Simulation summary

Crystal	Method	Valence-band edge of the film above that of the substrate [eV]	Conduction-band edge of the film above that of the substrate [eV]
film of Na2O(111) (Fm-3m) on CaF2(111) (Fm-3m)	r2SCAN+rVV10 with HSE06 band edges	4.13	-1.77
Fm-3m CaF2(111) on P63mc CdBr2(0001) [4H polytype]	r2SCAN+rVV10 with HSE06 band edges	-1.29	4.31